Calculated properties

1. Nb₄Mn₅Al (space group P4/mmm, #123), (110) face, 8.6 Å film: HSE06 (remark: doubtful) work function 4.40 eV
2. InSbSe (space group Pm, #6): PET-MAD-S 1.6+D3(BJ) (machine-learned potential) volume 33.0 Å³/atom
3. CaIrRu (space group Imma, #74): LDA density of states within about 0.4 eV of the Fermi level 1.213 states/eV per atom
4. Sn₂Bi₃InSe₈ (space group C2/m, #12): SevenNet-0 (machine-learned potential) bulk modulus 20 GPa
5. YCuSb₂ (space group P4/nmm, #129), (100) face, 4.3 Å film: r²SCAN (remark: doubtful) work function 4.33 eV
6. Ca2VN3 (space group Cmc21), C substituting for N (4-fold site), 1 in 18: r2SCAN+D3(BJ)-ATM net spin moment of the cell 1 μB, largest spin moment on one atom 0.384 μB
7. WMoS2Te2 (space group P-3m1), neutral S-on-W antisite, 48-atom cell, from the pure elements: MS1 (remark: doubtful: it includes the strain energy of another functional's geometry) defect formation energy 5.97 eV
8. NbCu₂ (space group I4/mmm, #139): HSE12s calculated band gap 0.00 eV
9. ZrInSeS (space group R3m), (11-20) surface, 7.2 Å film: optB86b-vdW work function 4.26 eV
10. Hf₃SiN (space group Cmcm, #63): PBEsol elastic Debye temperature 392.6 K
11. Ta₅Pt (space group Cmmm, #65): HSE06 density of states within about 0.2 eV of the Fermi level 0.601 states/eV per atom
12. RbCrSe₂ (space group P3̄m1, #164): LDA net moment 0.75 μB/atom